First-principles data

ZrSnNi4 (space group F-43m) (at 2.5 GPa) was studied in PET-OMat-S (machine-learned potential) (remark: without LO-TO splitting), where its top zone-centre optical mode equals 352 cm-1.
Within r2SCAN+SOC, Ag2B (space group P63/mmc) is found to have a formation energy from the elements of 0.79 eV atom⁻¹.
Within r²SCAN, CdIn₂SiO₆ (space group R3, #146) is found to have a static dielectric constant of 13.6.
Within r²SCAN, K₂Al₂P₂S (space group C2/m, #12) is found to have an average volume per atom of 24.4 A^3/atom.
Ag₃SO₄F (space group P4̄3m, #215) was studied in SevenNet-0 (machine-learned potential), where its compression modulus equals 53 GPa.
Within SCAN, PdCuAsSe (space group P4/nmm, #129) is found to have an electronic DOS in a window of about ±0.2 eV centered on the Fermi energy of 0.308 states/eV per atom.
NbVW (space group P3̄m1, #164) ([0001]–[11̄00] shear strain: +5.4%) was studied in SevenNet-0 (machine-learned potential) (remark: without LO-TO splitting), where its top zone-centre optical mode equals 216 cm-1.
Within r²SCAN, Ta6Mn4CoPd (space group I4/mmm) is found to have an average volume per atom of 14.6 A^3/atom.